Q: What does r2SCAN give for a pair of substitutional Ti and P atoms on the Cu sublattice of Cu (Fm-3m) (2.52 Å pair in a 108-site cell, parent sites 2.53 Å apart, 4 host atoms common to both first shells)?
A: The shortest P-Cu interatomic distance is 2.44 Å and the offset Δr(P) from the lattice site is 0.07 Å.